Computed values

Hf2TiTe6 (C2/m) by MS-PBEl -> density of electronic states g(E) within roughly 0.2 eV on either side of the Fermi level 0.299 states/eV per atom
Mg2AlSi2 (Immm), ε = +1.6% along [010], all other strain components zero by v2-sregTM -> density of electronic states g(E) within roughly 0.2 eV on either side of the Fermi level 0.352 states/eV per atom
CoCuAl2 (I4/mmm) by DFT (r2SCAN) -> density of electronic states g(E) within roughly 0.2 eV on either side of the Fermi level 0.474 states/eV per atom
tungsten monocarbide (P63/mmc) by mBEEF -> density of electronic states g(E) within roughly 0.2 eV on either side of the Fermi level 0.519 states/eV per atom